{"compound": "BaAl", "space_group": "R-3m", "system": "Ga substitutional on Al (Ga_Al), 1-in-14 replacement", "method": "PBEsol0", "remark": "doubtful", "theoretical maximum gap around the Fermi energy [eV]": 0.938, "theoretical energy separation between the highest filled and lowest empty states [eV]": 0.938}
{"compound": "CsLaCdTe3", "space_group": "Cmcm", "system": "neutral Cd vacancy, 36-atom cell", "method": "vdW-DF3-opt1", "theoretical maximum gap around the Fermi energy [eV]": 0.941, "theoretical energy separation between the highest filled and lowest empty states [eV]": 0.941}
{"compound": "chalcopyrite-type CuPN2", "system": "vanadium substitutional on Cu, 1-in-8 replacement", "method": "GGA-PBEsol", "theoretical maximum gap around the Fermi energy [eV]": 0.860, "theoretical energy separation between the highest filled and lowest empty states [eV]": 0.000}
{"compound": "ferroelectric LiNbO3", "space_group": "R3c", "system": "Cu substitutional on Li (Cu_Li), 1-in-8 replacement", "method": "HSE03", "theoretical maximum gap around the Fermi energy [eV]": 2.728, "theoretical energy separation between the highest filled and lowest empty states [eV]": 2.728, "experimental value": "undoped LiNbO3 (trigonal, R3c): band gap = 4.2 eV (single crystal)"}
{"compound": "YCuF6", "space_group": "R-3", "system": "neutral O at an interstitial site (O_i), 32-atom host supercell", "method": "DFT-LDA", "theoretical maximum gap around the Fermi energy [eV]": 2.727, "theoretical energy separation between the highest filled and lowest empty states [eV]": 0.166}
{"compound": "FeGa3", "space_group": "P42/mnm", "system": "Hf substitutional on Fe (Hf_Fe), 1-in-8 replacement", "method": "HSE", "theoretical maximum gap around the Fermi energy [eV]": 0.531, "theoretical energy separation between the highest filled and lowest empty states [eV]": 0.531}
{"compound": "Cs2Al2P2O9", "space_group": "P-1", "system": "neutral Al vacancy, 45-atom cell", "method": "HSE", "theoretical maximum gap around the Fermi energy [eV]": 3.567, "theoretical energy separation between the highest filled and lowest empty states [eV]": 0.216, "cell spin magnetic moment [μB]": 3, "maximum local spin moment [μB]": 0.783}
{"compound": "delafossite CuAlO2", "space_group": "R-3m", "system": "Se substitutional on Al (Se_Al), 1-in-7 replacement", "method": "AM05", "remark": "doubtful", "theoretical maximum gap around the Fermi energy [eV]": 1.171}
{"compound": "chalcopyrite AgGaTe2", "system": "Au substitutional on Ag (Au_Ag), 1-in-8 replacement", "method": "HSEsol", "theoretical maximum gap around the Fermi energy [eV]": 0.984, "theoretical energy separation between the highest filled and lowest empty states [eV]": 0.984, "experimental value": "undoped AgGaTe2 (chalcopyrite, I-42d): band gap = 1.32 eV (298 K, direct)"}
{"compound": "InGaAs2", "space_group": "P-4m2", "system": "neutral Ga antisite on the In site (Ga_In), 32-atom host supercell", "method": "GW (G₀W₀@HSE06)", "theoretical maximum gap around the Fermi energy [eV]": 0.780, "theoretical energy separation between the highest filled and lowest empty states [eV]": 0.780, "experimental value": "undoped Ga0.5In0.5As (alloy, F-43m): band gap = 0.75 eV"}
{"compound": "MgSe2", "space_group": "R-3m", "system": "neutral vacancy on the Mg sublattice (V_Mg), 24-atom host supercell", "method": "HSE", "remark": "doubtful: the cell's symmetry or starting geometry may have kept it from a lower structure", "theoretical maximum gap around the Fermi energy [eV]": 0.657, "theoretical energy separation between the highest filled and lowest empty states [eV]": 0.000}
{"compound": "Ga3Al3P4As2", "space_group": "P-4m2", "system": "Sn substituting for Ga (next to 4 As), 1 in 12", "method": "HSE", "theoretical maximum gap around the Fermi energy [eV]": 1.817, "theoretical energy separation between the highest filled and lowest empty states [eV]": 0.000}
{"compound": "Ba3Ti2SnO9", "space_group": "P-3m1", "system": "neutral O interstitial (O_i), 30-atom host supercell", "method": "r²SCAN0", "theoretical maximum gap around the Fermi energy [eV]": 5.069, "theoretical energy separation between the highest filled and lowest empty states [eV]": 5.069}
{"compound": "Ba3NiGe2O8", "space_group": "P-3m1", "system": "Ga substitutional on Ge (Ga_Ge), 1-in-4 replacement", "method": "GGA-PBEsol", "remark": "doubtful", "theoretical maximum gap around the Fermi energy [eV]": 1.347}
{"compound": "Cd5S3Te2", "space_group": "Cm", "system": "neutral Cd antisite on the Te site (Cd_Te) (site 1 of 2), 30-atom host supercell", "method": "DFT-LDA", "remark": "doubtful", "theoretical maximum gap around the Fermi energy [eV]": 0.325, "experimental value": "CdS0.6Te0.4 (alloy): optical gap = 1.54 eV (film, direct allowed transition, Tauc plot)"}
{"compound": "BeZn7Te8", "space_group": "Amm2", "method": "HSE", "theoretical maximum gap around the Fermi energy [eV]": 2.398, "theoretical energy separation between the highest filled and lowest empty states [eV]": 2.398}